Simulation summary

Cd₂SrP₂ (P3̄m1), (0001) face, slab thickness = 14.6 Å
functional: WC
remark: doubtful: it includes the strain energy of another functional's geometry
surface energy per unit area: 0.55 J/m^2

ordered Mg₀.₆Zn₀.₄O (Immm), (010) face, slab thickness = 8.6 Å
functional: PBE+D3(BJ)
remark: doubtful: it includes the strain energy of another functional's geometry
surface energy per unit area: 1.22 J/m^2

FeB-type TiSi (Pnma), (100) surface, 6.5 Å film
functional: DFT-PBEsol
remark: doubtful: it includes the strain energy of another functional's geometry
surface energy per unit area: 2.51 J/m^2

TaSTe (F-43m), (001) surface, 16.0 Å film
functional: DFT (LDA)
remark: doubtful: it includes the strain energy of another functional's geometry
surface energy per unit area: 0.60 J/m^2

titanium(IV) oxide(B), (110) face, slab thickness = 3.6 Å
functional: DFT-PBEsol
surface energy per unit area: 0.60 J/m^2
experiment: TiO2 (rutile, P42/mnm): mean surface energy 2.2 J/m² (calorimetry)

ZrCaNP (R3m), (112̄0) face, slab thickness = 7.1 Å
functional: BLYP
remark: doubtful: it includes the strain energy of another functional's geometry
surface energy per unit area: 0.67 J/m^2

B1 lanthanum monoselenide, (001) face, slab thickness = 12.2 Å
functional: MACE-MPA-0 (machine-learned potential)
surface energy per unit area: 0.46 J/m^2

Mo (Im-3m), (111) surface, 4.5 Å film
functional: DFT-PBE
surface energy per unit area: 2.97 J/m^2
experiment: Mo (bcc, Im-3m): mean surface energy 2.2 J/m²

TiNiSi4 (R-3m), (11-20) surface, 7.3 Å film
functional: vdW-DF-cx
remark: doubtful: it includes the strain energy of another functional's geometry
surface energy per unit area: 1.80 J/m^2

Ge₂NPO (Cc), (010) face, slab thickness = 6.2 Å
functional: MACE-MPA-0 (machine-learned potential)
surface energy per unit area: 0.54 J/m^2

ZnCo (P6̄m2), (112̄0) face, slab thickness = 3.8 Å
functional: PET-OMat-S (machine-learned potential)
surface energy per unit area: 1.50 J/m^2

ordered HgSe₀.₅Te₀.₅ (Pmc2₁), (110) face, slab thickness = 7.8 Å
functional: DFT (LDA)
remark: doubtful: it includes the strain energy of another functional's geometry
surface energy per unit area: 0.21 J/m^2